Simulation summary

Calculations on CaRh3B2 (10-11) (P6/mmm) with PET-MAD yield an adsorption energy of whole N2 by a learned potential, which relaxed the structures of -0.90 eV and an energy of N2's fragments side by side by a learned potential, which relaxed the structures of -1.73 eV.

Calculations on LaRhGa (101) (Pnma) with PET-MAD yield an adsorption energy of whole N2 by a learned potential, which relaxed the structures of -0.85 eV.

Calculations on LaIr2SiAs (112) (P4/nmm) with PET-MAD yield an adsorption energy of whole N2 by a learned potential, which relaxed the structures of -0.52 eV.

Calculations on B2 TiOs (110) (Pm-3m) with PET-MAD yield an adsorption energy of whole N2 by a learned potential, which relaxed the structures of -1.52 eV.